Heusler YPd₂Pb / DFT-r2SCAN / shear modulus G: 24 GPa / elastic modulus: 66 GPa
Pt1 Se1 Sn1 (No. 31) / DFT-PBE / average volume per atom: 22.3 Å^3/atom
Mn1 O4 Rb2 V1 (No. 82) / DFT-r2SCAN / total magnetic moment per atom: 0.50 μ_B/atom
Pd4 Pt2 Sr3 Zn6 (No. 139) / r2SCAN+rVV10 / shear modulus G: 28 GPa / elastic modulus: 77 GPa
magnesium chloride hydroxide (Mg(OH)Cl) (No. 186) / r2SCAN+rVV10 / ρ: 2.54 g/cc / energy above the convex hull of competing phases: 26 meV per atom / E_coh per atom: 4.13 eV atom⁻¹
Fe1 O3 V1 (No. 148), double counting: fixed, kelvin: 600 / PBEsol+DMFT at 600 K with a fixed double counting, paramagnetic / largest screened local moment along one axis from paramagnetic DMFT: 3.7 μB / max. local √⟨m_z²⟩ (DMFT): 3.79 μB
B6 Cu1 Si1 (No. 61) / HSEsol / average volume per atom: 8.7 Å^3/atom
Hf2 Os1 Re3 (No. 194) / DFT-r2SCAN / ΔEf: -0.46 eV atom⁻¹